formula & space group & system & functional & remark & result \\
\hline
a-GaZnO (Ga:Zn = 5:1) & - & O atom (neighbours Ga at 1.89 Å (which has 4 O), Ga at 1.94 Å (4 O), Zn at 2.01 Å (4 O); 2.6 Å from the defect) at an O vacancy with one H 2.3 Å away (charge 0; as H on metal; the missing O was bonded to 3 Ga; the metals nearest to the vacant site are Ga at 1.6 Å, Ga at 1.7 Å, Ga at 1.9 Å, Zn at 3.2 Å and Ga at 3.3 Å) & HSE06 on r2SCAN geometries & a learned potential made the glass; this form is never the stable one in HSE06 & s-like net spin within the atom's PAW radius 0.022 electrons; p contribution to the atom's net spin in its projector augmented-wave (PAW) sphere 0.080 electrons \\
ZnCl₂ in its bulk form & Pna21 & etch reaction ZnCl2(s) + H2O(g) → ZnCl(OH)(g) + HCl(g) & RPBE//r2SCAN+rVV10 & only r2SCAN+rVV10 has a lab check's verdict & overall reaction energy per atom removed 1.36 eV \\
a-GaZnO (Ga:Zn = 2:1) & - & O atom (neighbours Ga at 1.82 Å (which has 4 O), Ga at 1.92 Å (5 O), Ga at 1.94 Å (4 O); 2.7 Å from the defect) at an O vacancy (charge 0; the missing O was bonded to 2 Ga and 1 Zn; nearest metals Zn at 1.5 Å, Ga at 1.6 Å, Ga at 1.8 Å, Ga at 3.1 Å and Ga at 3.3 Å), spectral broadening 1 eV, measured ZnO peak used as the energy calibration standard & LAK with a full core hole on r2SCAN geometries & such values missed their lab check; a learned potential made the glass & O K-edge onset energy (σ = 0.25 Mb) 532.69 eV; normalized first moment of the O K-edge XAS spectrum over 528–548 eV 538.83 eV; energy position of peak 1 of 2 in the O K-edge X-ray absorption near-edge structure 535.4 eV; energy position of oxygen K-edge XANES peak 2 of 2 540.0 eV \\
monoclinic HfO2 & P21/c & S on O's site next to W on Hf's site, charge -1, spin 3/2, on the O site with 3 Hf at a mean 2.08 Å, about C1 symmetry, nucleus: O with 2 Hf at 1.99 to 2.11 Å and 1 W at 2.02 Å, 2.02 Å from the atom with the most spin & DD-PBE0 on HSE06 geometries & - & a_iso(¹⁷O) 0.23 MHz; electron–nuclear dipolar coupling constant T for ¹⁷O (A∥ = A_iso + 2T) 2.05 MHz; ¹⁷O C_Q -1.49 MHz; N↑ − N↓ in the atom's Voronoi cell 0.120 electrons \\
the aqueous cleavage of the Hf-O bond of Hf(OH)3-OY(OH)2(H2O) (a cluster model of doped or mixed HfO2) by OH⁻ & - & 3 further explicit waters, etchant at 1 mol/L, hydrolysis & ωB97M-V/SMD//B3LYP-D4 & this method missed its lab check; includes the metal's uptake of water; the metal may hold too few waters; forms with a further bridge, which can be much lower, were left out & free energy of the pre-reaction complex with respect to the isolated reactants at 25 °C -141.0 kJ mol⁻¹; activation free energy ΔG‡ for breaking the Hf-O bond at 25 °C (referenced to infinitely separated reactants) -76.6 kJ mol⁻¹; relative Gibbs energy of the post-reaction complex (25 °C, separated reactants as zero) -100.0 kJ mol⁻¹ \\
gaseous GeEt2Cl2 & - & name: dichlorodiethylgermane & G0W0@ωB97X-D3(BJ)//ωB97X-D3(BJ) & - & ionisation energy of occupied level 1, counted from the highest, degenerate levels grouped 10.5 eV; ionisation energy of occupied level 2, counted from the highest, degenerate levels grouped 11.3 eV; ionisation energy of occupied level 3, counted from the highest, degenerate levels grouped 11.6 eV; ionisation energy of occupied level 4, counted from the highest, degenerate levels grouped 12.2 eV; ionisation energy of occupied level 5, counted from the highest, degenerate levels grouped 12.6 eV; ionisation energy of occupied level 6, counted from the highest, degenerate levels grouped 12.9 eV \\
amorphous InGaZnO_x (In/Ga/Zn molar ratio 1/3/6) & - & Zn atom (bonded to 4 O; 2.06 Å from the defect) at an O vacancy holding two H (charge +2; as one H on metal and a hydroxyl; the missing O was bonded to 1 Ga and 3 Zn; nearest metals Ga at 1.6 Å, Zn at 2.1 Å, Zn at 2.1 Å, Zn at 2.6 Å and In at 3.4 Å) & r²SCAN & not checked against measurements; a learned potential made the glass; without the cell's charged background, about 0.2 eV higher per unit of positive charge; with the core hole its sign may differ & initial-state chemical shift of the Zn 1s binding energy from its mean in the defect-free film 0.46 eV; defect-induced initial-state shift in the Zn 1s binding energy of the same atom 0.23 eV \\
amorphous La2Si2O7 & - & reaction Si-O + HF → Si-F + H-O of one molecule with one Si-O bond, at one 1.66 Å bond picked as typical, with the attacked Si bonded to 4 O, and the leaving O to 2 Si at an angle of 118° to the bond & transition-state theory on r2SCAN+rVV10 & not checked against measurements; a learned potential made the glass; other bonds change too; the search is unsure in glasses with a metal; the highest of 2 saddles; rough, as the saddle's unstable mode wasn't resolved; the attacked bond doesn't fully break; no tunnelling or back reaction & base-10 logarithm of the per-bond reaction rate in s⁻¹ under equilibrium with the gas phase (p = 1 bar, T = 400 °C) 0.8; base-10 logarithm of the per-bond reaction rate in s⁻¹ under equilibrium with the gas phase (p = 1 bar, T = 900 °C) 2.8 \\